Simulation summary

- a-InGaZnO (In:Ga:Zn = 1:2:1), O atom (bonded to 1 In, 1 Ga and 1 Zn; 2.75 Å from the defect) at interstitial H (charge +1; as a hydroxyl; nearest metals Zn at 2.4 Å, Ga at 2.4 Å, In at 2.4 Å, Ga at 2.8 Å and In at 2.8 Å): HSE06 on r2SCAN geometries (remark: such values missed their lab check; a learned potential made the glass) ¹⁷O NMR quadrupolar coupling parameter C_Q 5.73 MHz
- the gas-phase ion-pair formation e⁻ + NbF5(C2H4) → NbF5⁻ + C2H4⁺ + e⁻: ωB97M-V//ωB97X-D3(BJ) (remark: not checked against measurements) thermodynamic threshold energy at 0 K 8.65 eV
- gaseous Si(NMe2)3, name: tris(dimethylamido)silicon: binary-encounter-Bethe (BEB) theory on Hartree-Fock orbitals with an ωB97M-V threshold (remark: not checked against measurements) Maxwellian electron-impact ionization rate coefficient at T_e = 2 eV 1.4e-15 m³/s, Maxwellian electron-impact ionization rate coefficient at T_e = 3 eV 7.2e-15 m³/s, Maxwellian electron-impact ionization rate coefficient at T_e = 5 eV 3.8e-14 m³/s, Maxwellian electron-impact ionization rate coefficient at T_e = 10 eV 1.8e-13 m³/s
- amorphous-phase HfF₄, ligand transfer F* + Hhfac → hfac* + HF, which hands hfac to a top Hf atom (originally bonded to 6 F), 1.39 nm² cell: RPBE//r2SCAN+rVV10 (remark: not checked against measurements; one site of one small amorphous model; the product has a lower form) ΔE_rxn (separated reactants → separated products) 1.52 eV, desorption energy (E_des) of the gas-phase product 0.08 eV
- gaseous (diisopropylamino)silane (SiH3(NiPr2)), C atom (bonded to 3 H and C; one of 4 alike), isolated molecule: r2SCAN ΔSCF on r2SCAN+rVV10 geometries C 1s CEBE (vs. vacuum, calibrated to one measured line) 290.32 eV, C 1s XPS peak shift in binding energy, referenced to C with 4 bonded H neighbours in CH₄ vapour -0.52 eV, C 1s initial-state shift vs. C bound to 4 H in CH₄(g) 0.27 eV, electronic relaxation part of the carbon 1s XPS shift, referenced to C attached to 4 H in CH₄ vapour -0.79 eV
- Y-substituted wurtzite AlN (33.3% cation-site substitution), (0001) film at -2% biaxial strain, one quasi-random Al32Y16N48 cell: LDA (remark: not checked against measurements) piezoelectrically stiffened longitudinal sound velocity along the c axis 8.07 km/s
- a-InGaZnO (In:Ga:Zn = 5:1:3), Ga atom (neighbours O at 1.80, 1.81, 1.82 and 1.96 Å; nearest metal Ga at 3.02 Å; 2.63 Å from the defect) at interstitial H (charge +1; as a hydroxyl; nearest metals Zn at 2.4 Å, In at 2.6 Å, Ga at 2.6 Å, In at 2.8 Å and In at 3.1 Å): HSE06 ΔSCF on r2SCAN geometries (remark: not checked against measurements; a learned potential made the glass; without the cell's charged background, about 0.2 eV higher per unit of positive charge) Ga 2p core-level binding energy shift relative to the Ga average in the defect-free film 0.12 eV
- an isolated pair of neutral C and Au atoms, lowest electronic state found, spin-unrestricted: scalar-relativistic r2SCAN spin-squared expectation value ⟨S²⟩ at 0.2 Å 0.76, spin-squared expectation value ⟨S²⟩ at 0.25 Å 0.76, spin-squared expectation value ⟨S²⟩ at 0.3 Å 0.76, spin-squared expectation value ⟨S²⟩ at 0.35 Å 0.76, spin-squared expectation value ⟨S²⟩ at 0.4 Å 0.76, spin-squared expectation value ⟨S²⟩ at 0.45 Å 0.76
- α-quartz SiO2 (P3221), interstitial O, charge -1, spin 1/2, about C1 symmetry, nucleus: Si with 5 O at 1.64 to 1.80 Å, 1.7 Å from the atom with the most spin: r2SCAN on HSE06 geometries Voronoi spin population of the atom -0.013 electrons
- ZrCp(NMe2)3 adsorbed on bare InP(110), coverage 0.68 per nm², intact: r2SCAN+rVV10 (remark: this method missed its lab check) adsorbate binding energy E_b (more negative = stronger binding) -1.52 eV
- cleavage of the PtCl₃–Cl bond in gas-phase PtCl₄: CCSD(T)//ωB97X-D3(BJ) (remark: not checked against measurements) bond dissociation energy D_0 1.70 eV
- theta-aluminum oxide, substitutional Ga impurity at the Al site, in its lowest form at each charge: DD-r2SCAN (remark: not checked against measurements) defect relaxation volume for q = 0 2.3 Å³, strain derivative of the formation energy in charge state 0 under tensile biaxial strain in the (001) plane -42 meV/%, dE_f/dε (uniaxial stress ∥ [100], tensile ε > 0, q = 0) -11 meV/%
- Sc-terminated ScSi(010) slab with Ge substituted at one Sc site 2.6 Å below the surface, axes c < a < b: r2SCAN+rVV10 on rescaled rev-vdW-DF2 geometries (remark: the same calculation in rev-vdW-DF2 missed its lab check on pure metals; run without spin, though it may be magnetic; reference state: run without spin, though it may be magnetic) segregation energy relative to the equivalent site 4.8 Å below the surface (negative if this site is favored) -0.24 eV
- InGaZnO₄ (amorphous), O atom (bonded to 2 In and 1 Ga at 1.80 to 2.39 Å), defect-free, quenched sample 3: HSE06 on r2SCAN geometries (remark: such values missed their lab check; a learned potential made the glass) ¹⁷O NMR quadrupolar coupling parameter C_Q 4.57 MHz
- Sc-substituted wurtzite AlN (8.33% cation-site substitution), (0001) film at +2% biaxial strain, one quasi-random Al44Sc4N48 cell, lowest unconstrained path found for polarization reversal in 48 formula units: PBEsol (remark: not checked against measurements) polarization reversal barrier 72.5 meV per formula unit
- interstitial hydrogen near the interfaces of a Hf₀.₅Zr₀.₅O₂/SiO₂ bilayer dielectric on Si(001), 0.3 Å into the amorphous SiO2 from interface 4, the lower (001) face of Si against SiO2, bonded to 1 O at charge +1, bonded to 1 Si at charge -1: HISS (remark: one site in one model; its depth differs with its charge; the same calculation in HSE06 missed its lab check) spacing of the (q/q−1) and (q+1/q) charge transition levels, U_eff = ε(q/q−1) − ε(q+1/q), at q = 0 -1.79 eV
- the gas-phase dissociative electron attachment e⁻ + Mo(NtBu)2Cl2 → Mo(NtBu)2Cl + Cl⁻: PBE0-D3(BJ)//ωB97X-D3(BJ) (remark: not checked against measurements) thermodynamic threshold energy at 0 K 0.69 eV
- beta-Si₃N₄ (0001) with 6.0 OH and 6.0 NH groups per nm², reaction Ru(tmm)(CO)3 → Ru(tmm)(CO)2* + CO (Ru(tmm)(CO)3 = tricarbonyl(trimethylenemethane)ruthenium) at a full inhibitor layer of (dimethylamino)trimethylsilane (bound by SiMe3(NMe2) + H* → SiC3H9* + C2H7N; 2.0 per nm²), less one molecule per cell,, 1.50 nm² cell, gas at 10 Pa: transition-state theory on rev-vdW-DF2//r2SCAN+rVV10 (remark: not checked against measurements; an unconfirmed saddle; the slab has a lower form; with estimated vibrations) log10(r_net / s⁻¹) per site at 150 °C, competing reactions neglected -13.7, log10(r_net / s⁻¹) per site at 250 °C, competing reactions neglected -11.1, log10(r_net / s⁻¹) per site at 350 °C, competing reactions neglected -9.3
- O-covered TiN(111) (1 ML O in the sites the next N layer would occupy), 1/3 of the O carrying H, reaction O-H* + MoOCl4 → O-MoOCl3* + HCl, 0.93 nm² cell: RPBE//r2SCAN+rVV10 (remark: r2SCAN+rVV10 missed its lab check on barriers; a lower path may exist; includes a rearrangement of the surface) reaction barrier from the adsorbed state 0.87 eV
- S–Fe pair (neutral atoms, isolated), lowest electronic state found, positive if the Fe end is positive: scalar-relativistic r2SCAN dipole moment function μ(R) at R = 0.5 Å 4.96 D, dipole moment function μ(R) at R = 0.6 Å 4.40 D, dipole moment function μ(R) at R = 0.7 Å 3.75 D, dipole moment function μ(R) at R = 0.8 Å 3.49 D, dipole moment function μ(R) at R = 0.9 Å 2.61 D, dipole moment function μ(R) at R = 1 Å 1.90 D
- gas-phase reaction CH2CCHC(CH2)OH → CH2CCHCCH + H2O: PBE0-D3(BJ) (remark: the same calculation in ωB97M-V missed its lab check on main-group barriers) one-step enthalpy of activation, 298 K 283.1 kJ mol⁻¹, ΔS‡(298 K, 1 bar), single step -4 J/(mol K)
- single Sc atom on free-standing monolayer 1H-WSe₂ with a single W vacancy: rev-vdW-DF2 on r2SCAN+rVV10 geometries (remark: the same calculation in r2SCAN+rVV10 missed its lab check) binding strength at the deepest site, measured from the isolated atom (positive if bound) 9.71 eV, transition-state energy relative to the isolated atom, for passage through the sheet -5.20 eV, energy relative to an adatom on the pristine sheet at its deepest site -8.22 eV, transition-state energy for passing through the sheet, relative to an adatom on the pristine sheet -3.71 eV
- (110)-oriented silicon with hydrogen surface termination outside the reaction site, band of the Si-H stretch of SiH bonded to three Si (mixed with the Ge-H stretch of GeH3 bonded to Si; 2 modes per cell) at the reacting site before the step GeH3* → GeH* + H2(g) (at two bonded surface atoms (Si-GeH3 and Si-H)), 1.3 nm² cell: r2SCAN+rVV10 intensity-weighted mean harmonic frequency 2155 cm⁻¹, anharmonic vibrational frequency in the Morse approximation 2077 cm⁻¹, harmonic frequency ω of the deuterated analog (D for H) 1540 cm⁻¹
- tBuOH adsorbed on bare Co(0001), coverage 1.19 per nm², intact: r2SCAN+rVV10 (remark: this method missed its lab check) adsorbate binding energy E_b (more negative = stronger binding) -0.87 eV
- titanium disilicide (TiSi₂) (Cmcm, orthorhombic), V_Ti–H complex, H next to 2 Si and 2 Ti, including the vacancy's formation, H taken from H2 gas, removed Ti referred to the pure element: r2SCAN+rVV10 on rescaled r2SCAN geometries (remark: not checked against measurements) dissolution energy neglecting zero-point vibrations 3.75 eV, ZPE-corrected solution energy (ZPE from r2SCAN) 3.78 eV
- gaseous P(NH2), name: amidophosphorus: CCSD(T)//ωB97X-D3(BJ) (remark: not checked against measurements) vertical electron detachment energy of the anion 0.61 eV
- a-InGaZnO (In:Ga:Zn = 1:3:2), O atom (bonded to 3 Ga; to 3 Ga and 1 Zn without the defect; 3.66 Å from the defect) at an O vacancy (charge +2; the missing O was bonded to 3 Ga; nearest metals Ga at 1.7 Å, Ga at 1.9 Å, Zn at 3.1 Å, Zn at 3.3 Å and Ga at 3.4 Å): r²SCAN (remark: not checked against measurements; a learned potential made the glass; includes a lasting rearrangement of the glass; without the cell's charged background, about 0.2 eV higher per unit of positive charge; with the core hole its sign may differ) O 1s binding energy shift without final-state effects, relative to the O average in the defect-free film 1.08 eV, initial-state O 1s core-level shift (CLS) from the same atom's binding energy in the pristine structure 0.24 eV
- surface reaction MoO₂Br₂_ads → MoO₂Br_ads + Br_ads on Mo(110) with 3.6 × 10¹⁴ cm⁻² of preadsorbed Br, 1.12 nm² cell: harmonic transition-state theory on RPBE//rev-vdW-DF2 (remark: the saddle has no imaginary mode on a rigid slab; the layer rearranges into a higher form than its reference, and a lower one may exist; may be too fast, as any rise to the separated fragments isn't counted) log10 of the reactive sticking coefficient at 300 °C, neglecting site blocking by the layer 0.0
- reaction Al(Me-amd)Cl* → Al(Me-amd)* + Cl* on Al-terminated RuAl(100), Me-amd: N,N'-dimethylacetamidinate: optB88-vdW//rev-vdW-DF2 (remark: this method puts whole depositions too far uphill) reaction energy E_rxn, non-interacting separate adsorbates 0.21 eV
- Rh(acac)(CO)2 adsorbed on Al/Rh-terminated RhAl(110), acac: acetylacetonate: detailed balance with unit sticking on optB88-vdW//rev-vdW-DF2 (remark: the same calculation in rev-vdW-DF2 missed its lab check on binding energies) log10(k_d/s⁻¹) for desorption at 200 °C -8.5, log10(k_d/s⁻¹) for desorption at 300 °C -3.5, log10(k_d/s⁻¹) for desorption at 400 °C 0.0
- H-covered (0001) surface of AlN, reaction Al(CH3)3(g) + H* → Al(CH3)2* + CH4(g) (exchange with a surface group; the molecule's C atom bonds to the surface group's H atom, and the rest of the molecule stays on the surface) at a surface Al atom, H on three top atoms in four, 1.00 nm² cell: HSE06-D3(BJ)//r2SCAN+rVV10 (remark: not checked against measurements; other bonds change too) ΔE_rxn from the separated reactants to the separated products -2.13 eV, reaction energy ΔE, separated reactants → adsorbed products (before desorption) -2.28 eV, E_des of the gaseous product 0.14 eV
- HF adsorbed on GaN(10-10), with one OH on each top Ga and one H on each top N, coverage 1.01 per nm², intact: RPBE-D3//r2SCAN+rVV10 (remark: not checked against measurements) adsorbate binding energy E_b (more negative = stronger binding) -0.64 eV